nitrogen substituting for oxygen in amorphous indium gallium zinc oxide (In:Ga:Zn = 2:1:3), O site, d(O–In) = 2.05, 2.28, 2.29 Å and d(O–Zn) = 2.16 Å in the defect-free structure by HSE06 (relaxed in HSE06) (remark: a learned potential made the glass; not checked against measurements, and a related check on crystals missed; one site in one model) -> effective electron correlation energy (U) -0.32 eV
Al-substituted rutile TiO2 (8-f.u. supercell, 2 Al_Ti, 1 oxygen vacancy), lowest-energy config. found, (110) film, ε_biaxial = +2%, SG Cm, ideal rutile axes a ≤ b by PBEsol on r2SCAN+rVV10 geometries (remark: not checked against measurements) -> average Born effective charge of O along the a axis -2.57 e, average O Born charge Z* parallel to b -2.57 e, average Born effective charge of O along the c axis -2.95 e
Si, O(Si) center by r²SCAN (remark: may be far off, from a poor partition) -> oxygen Bader net charge at a total defect charge of 0 -1.69 e, oxygen Bader net charge at a total defect charge of -1 -1.71 e
non-crystalline In–Ga–Zn oxide with [In]:[Ga]:[Zn] = 5:1:6, Ga atom (bonded to 4 O; 3.95 Å from the defect) at an O vacancy (charge +2; the missing O was bonded to 2 In and 2 Zn; nearest metals In at 2.2 Å, Zn at 2.2 Å, Zn at 2.2 Å, In at 2.3 Å and Zn at 3.6 Å) by LAK on r2SCAN geometries (remark: such values missed their lab check; a learned potential made the glass; includes a lasting rearrangement of the glass) -> quadrupole interaction constant C_Q of the ⁷¹Ga nucleus 19.4 MHz
gas-phase dissociative electron attachment e⁻ + CH2=C=O → CH2C + O⁻, parent molecule: ketene by B2GP-PLYP-D3(BJ)//ωB97X-D3(BJ) (remark: not checked against measurements) -> reaction threshold energy from thermochemistry at 0 K 5.96 eV
β-Ga2O3 in C2/m, N on O's site next to a vacancy of O, charge +2, spin 1/2, on the O site with 4 Ga at a mean 2.01 Å and the O site with 3 Ga at a mean 1.87 Å, about C1 symmetry, nucleus: Ga with 4 O at 1.85 to 2.08 Å and 1 N at 1.93 Å, 1.93 Å from the atom with the most spin by HSE06 -> CQ(⁶⁹Ga) 29.1 MHz, η 0.77, local spin population from Voronoi analysis -0.003 electrons, s-orbital spin population in the atom's PAW sphere -0.007 electrons, atomic p spin population ρp (PAW sphere) -0.007 electrons, d-orbital spin population in the atom's PAW sphere 0.006 electrons
gas-phase reaction La(guan)3 → La(guan)2 + guan, guan: N,N'-diisopropyl-2-dimethylamidoguanidinato by a collision-limit estimate on ωB97M(2)//PBE0-D3(BJ) (remark: not checked against measurements; the functionals disagree widely) -> log10 of the upper limit to the high-pressure-limit rate constant (s⁻¹) at 200 °C -30.3, log10 of the upper limit to the high-pressure-limit rate constant (s⁻¹) at 300 °C -21.0, log10 of the upper limit to the high-pressure-limit rate constant (s⁻¹) at 400 °C -14.5
Ge(100)-(2×1):F with one F per dimer atom, etch step (*Ge)GeF3 + HF(g) → *GeH + GeF4(g) (HF breaking the last Ge-Ge back bond; once the site has reacted with 2 F2), lateral cell size: 1.28 nm² by transition-state theory on rev-vdW-DF2//r2SCAN+rVV10 (remark: r2SCAN+rVV10 missed its lab check on barriers; a higher saddle may lie on the way) -> log10 reaction rate (s⁻¹ per free site, from gas, 1 Torr, 25 °C) -19.5, log10 reaction rate (s⁻¹ per free site, from gas, 1 Torr, 250 °C) -10.0, log10 reaction rate (s⁻¹ per free site, from gas, 1 Torr, 600 °C) -4.7, log10 of the forward rate constant (s⁻¹) at 25 °C, starting from the adsorbed reactant -18.2, log10 of the forward rate constant (s⁻¹) at 250 °C, starting from the adsorbed reactant -4.9, log10 of the forward rate constant (s⁻¹) at 600 °C, starting from the adsorbed reactant 2.1
RhSi in P213, self-supporting film (orientation (111), thickness 0.81 nm), Rh-terminated upper face with the next Si layer 0.81 Å below the cut, dissimilar lower face, 12 atomic layers by r²SCAN -> density of states at the Fermi level 0.636 states/(eV atom)
Cu substituting for Al at the coincidence interface of Al-terminated θ-CuAl2(001) with O-terminated α-quartz SiO2(0001), Γ = 1/1.08 nm⁻² (antisite atoms), 3:5 surface-cell registry, azimuthal rotation 15°, SiO2 strained 3.5% and -0.4% by PBEsol (remark: not checked against measurements; an idealized interface, with no sites tried inside the SiO2; the partner has distorted; a lower structure may exist) -> lowest segregation energy, referenced to a substitutional site in bulk CuAl2 (negative values favour segregation) -0.39 eV
CuAu-I ordered In0.5Ga0.5As, Pt(Ga) center, overall spin moment 0 μB when the defect charge is +1, 1 μB when it is 0 by r²SCAN (remark: the spin is unsure; such energies were too low in their lab check) -> vertical photoluminescence energy for electron capture at charge +1 0.14 eV, vertical photoionization energy for electron emission from charge state 0 0.25 eV, vertical excitation energy from the VBM to the defect level, initial charge state +1 0.16 eV
intermediate in the aqueous cleavage of the Si-Cl bond of SiCl(OH)2-Cl by water, 3 further explicit waters, in pure water, associative path; at this point: adduct by B3LYP-D4/C-PCM -> internuclear distance of the scissile Si–Cl bond to the leaving group 2.113 Å
Ti(NH3)Br2* → TiBr2* + NH3* on N/Ti-terminated TiN(100) by harmonic transition-state theory on optB88-vdW//rev-vdW-DF2 (remark: the same calculation in rev-vdW-DF2 missed its lab check on barriers) -> log10 of the forward rate constant in s⁻¹ at 200 °C 10.2, log10 of the forward rate constant in s⁻¹ at 300 °C 10.6, log10 of the forward rate constant in s⁻¹ at 400 °C 10.9, 300 °C reverse rate constant per site at unit coverages, log10(k/s⁻¹) 10.6
gas-phase dissociative electron attachment e⁻ + Si(vinyl)F2 → SiF2⁻ + C2H3 by B2GP-PLYP-D3(BJ)//ωB97X-D3(BJ) (remark: not checked against measurements) -> reaction threshold energy from thermochemistry at 0 K 1.88 eV
Si impurity replacing Hf at the 180° DW on (100) in the polar o-phase (Pca2_1) of HfO2, DW type: tetragonal pattern conserved with no polar-layer offset, charge: 0, defect position in nonpolar parent cell: (0.5, 0, 0.5), DW area per defect: 51 Å² by LDA on r2SCAN+rVV10 geometries (remark: not checked against measurements; the wall slides freely from some places; the fixed cell favours places midway through a step) -> defect-to-DW binding energy (positive means attraction) 1.123 eV
gas-phase reaction V(OEt)4 → VH(OEt)3 + MeCHO by ωB97M-V//PBE0-D3(BJ) (remark: not checked against measurements) -> reaction enthalpy change, ΔH_rxn (298 K) 189.0 kJ mol⁻¹, reaction Gibbs energy, ΔrG, at T = 298 K and p = 1 bar 134 kJ mol⁻¹, reaction Gibbs energy, ΔrG, at T = 500 K and p = 1 bar 95 kJ mol⁻¹, reaction Gibbs energy, ΔrG, at T = 700 K and p = 1 bar 56 kJ mol⁻¹